underdense amorphous InGaZnO₄ of density 5.53 g/cm³, O atom (bonded to 1 In and 2 Ga at 1.85 to 2.26 Å), defect-free, quenched sample 6 by LAK on r²SCAN geometries (remark: such values missed their lab check; a learned potential made the glass) -> C_Q (e²qQ/h) of ¹⁷O 5.19 MHz
defect complex V_O + 2 H near the heterointerface of an amorphous SiO₂ film on amorphous InGaZnO₄, 2.2 Å into the amorphous InGaZnO4 from interface 1 by hybrid DFT (HSE06) (remark: one site in one model; shallow levels aren't counted; the passivant doesn't stay bonded at the defect; includes a wider rearrangement of the stack) -> equilibrium charge state over the entire bandgap of amorphous InGaZnO₄ 4 e
threefold-coordinated Si with two O and one Si neighbours and an unpaired dangling bond, near the SiO₂/Si(001) interface (model 2), 0.9 Å into the amorphous SiO2 from interface 1, total charge 0, reaction: Si-H + HCl → Si-Cl + H2 by HSE06 + transition-state theory with a kT/h prefactor (remark: one path at one site in one model; not checked against measurements) -> lg(kf/s⁻¹), ZPE-corrected, at 125 °C -5.6, lg(kf/s⁻¹), ZPE-corrected, at 400 °C 2.2, log10(k_rev/s⁻¹) with zero-point energy correction at 125 °C -4.4, log10(k_rev/s⁻¹) with zero-point energy correction at 400 °C 2.9
amorphous InGaZnO_x (In/Ga/Zn molar ratio 1/1/2), O atom (bonded to 3 In and 1 Zn; 2.97 Å from the defect) at an O vacancy holding one H (charge -1; as H on metal; the missing O was bonded to 2 In and 2 Zn; nearest metals In at 1.7 Å, Zn at 1.9 Å, Zn at 2.0 Å, Zn at 2.6 Å and Zn at 3.3 Å) by DFT (r2SCAN) (remark: not checked against measurements; a learned potential made the glass; it may ionize in a larger cell; metals trap two of the electrons, and in HSE06 such forms are almost never as stable as charge +1; includes a lasting rearrangement of the glass; without the cell's charged background, about 0.2 eV higher per unit of positive charge; with the core hole its sign may differ) -> initial-state oxygen 1s core-electron binding energy minus its mean value in the film without defects 0.08 eV, change in the atom's initial-state O 1s binding energy on introducing the defect -0.17 eV
Si(111):F with one F per top Si, etch step (*Si)3Si• + CCl4(g) → (*Si)3SiCl + CCl3(g) (the dangling bond taking Cl from CCl4), 1.15 nm² cell by HSE06-D3(BJ)//r²SCAN+rVV10 (remark: this method missed its lab check on barriers; no saddle was found; semilocal DFT tends to lower or remove radicals' barriers; the barrier from the intact adsorbed state is unknown) -> maximum energy climb along the path through desorption, from any state to a later one 0.29 eV
SiH₂F* → SiHF* + H* on the Si-terminated tetragonal MoSi₂(112) surface by RPBE//rev-vdW-DF2 (remark: not checked against measurements) -> reaction energy at infinite separation of the adsorbed species -0.16 eV
gaseous V(OiPr), name: isopropoxovanadium by r²SCAN-D4//ωB97X-D3(BJ) (remark: the triplet is spin-contaminated, so the true gap may differ much) -> triplet–quintet electronic energy gap, E(triplet) − E(quintet) 0.72 eV
α-quartz silicon dioxide, oxygen divacancy (V_O–V_O), charge +1, spin 1/2, about C1 symmetry, nucleus: O with 2 Si at 1.61 to 1.64 Å, 1.64 Å from the atom with the most spin, the higher in isotropic coupling's size of 2 such by hybrid DFT (HSE06) (remark: this charge is never the stable one) -> isotropic hyperfine interaction with the oxygen-17 nucleus -54.4 MHz, uniaxial hyperfine constant b of the oxygen-17 nucleus (A∥ = a + 2b) -7.39 MHz, quadrupolar coupling constant χ of oxygen-17 -5.31 MHz, EFG asymmetry parameter η 0.21, local spin population from Voronoi analysis 0.053 electrons, integrated s spin density inside the atomic PAW sphere 0.006 electrons
antiparallel bilayer of HfS2 on H-MoTe2 midway between AbA BaC and AbA CbA stacking, sites lettered from the bottom, anions in capitals, strained to a common lattice by optB86b-vdW (remark: not checked against measurements; rough, as the gap is nearly or fully closed) -> Δφ (electrostatic potential in vacuum, above minus below) -310.9 mV
clean Ru(0001), reaction Ru(acac)2(CO)2 → Ru(acac)2(CO)* + CO* (Ru(acac)2(CO)2 = bis(acetylacetonato)dicarbonylruthenium) at a full inhibitor layer of (dimethylamino)trimethylsilane (bound by SiMe3(NMe2) → SiC5H14N* + ½ H2; 1.9 per nm²), 1.57 nm² cell, gas at 10 Pa by transition-state theory on r²SCAN+rVV10 (remark: not checked against measurements; a lower path may exist; from a constrained structure, not a true saddle; the inhibitors move aside, over an unknown barrier; the top may be a constrained point on the way into the layer; with estimated vibrations) -> Arrhenius activation energy of the reaction from the adsorbed state at 250 °C 1.64 eV, log₁₀ of the Arrhenius prefactor for the surface reaction starting from the adsorbed state, in s⁻¹, at 250 °C 13.8, log10(k/s⁻¹) from the adsorbed state at 250 °C -2.0, log10 kr (reverse reaction, kr in s⁻¹) at 250 °C -0.3, log10(r_fwd / s⁻¹) per site at 250 °C, reverse reaction neglected -2.8
planar-constrained hexagonal h-Al₀.₈₃Sc₀.₁₇N with 8.33% of the cations replaced by La, stress-free, one quasi-random Al36Sc8La4N48 cell by DFT (LDA) (remark: not checked against measurements) -> total energy relative to the wurtzite structure 160.5 meV per formula unit
amorphous Al₂O₃ with 7.2×10¹⁴ OH/cm², reaction [C2H5S2]* + MoO2Cl2 → Cl* + [C2H5S2]MoO2Cl at a full inhibitor layer of 1,2-ethanedithiol (bound by ethanedithiol + OH* → C2H5S2* + H2O; 2.7 per nm²), 1.11 nm² cell by HSE06-D3(BJ)//r²SCAN+rVV10 (remark: not checked against measurements; in the adsorbed product the ligand only bridges to the surface; one patch of a glass that a learned potential made; the slab has a lower form) -> ΔEr for forming the adsorbed products from the non-interacting reactants -1.61 eV